Computed values

With DD-PBE0 on HSE06 geometries, we obtain for the Ge<sub>Al</sub>-Ge<sub>Al</sub> complex in AlN (charge +1, spin 1/2, about Cs symmetry, nucleus: Al with 4 N at 1.88 to 1.90 Å, 6.23 Å from the atom with the most spin, mean of 2 alike) (remark: this charge is never the stable one; rough, as it's sensitive to the k-mesh; the isotropic part lacks core polarization) an isotropic hyperfine parameter a for ²⁷Al of 13.1 MHz and an axial part b of the aluminum-27 hyperfine interaction (A∥ = A<sub>iso</sub> + 2b) of 0.25 MHz. Calculations on the Si<sub>Al</sub>-Mg<sub>Al</sub> complex in theta-Al<sub>2</sub>O<sub>3</sub> (charge -1, spin 1/2, on the Al site with 4 O at a mean 1.77 Å and the Al site with 6 O at a mean 1.93 Å, about C1 symmetry, nucleus: Al with 4 O at 1.77 to 1.82 Å, 2.56 Å from the atom with the most spin) with DD-PBE0 on HSE06 geometries (remark: this charge is never the stable one; the isotropic part lacks core polarization) yield an isotropic hyperfine parameter a for ²⁷Al of 129 MHz and an axial part b of the aluminum-27 hyperfine interaction (A∥ = A<sub>iso</sub> + 2b) of 14.7 MHz.